DFT (PBEsol) gives orthorhombic Ag₄Cu₄Zn₃Cd (Pmm2) (remark: doubtful: the cell and its end members may not have kept one structure) an energy of mixing from AgCuCd and AgCuZn in the Imma structure of 0.649 meV/atom.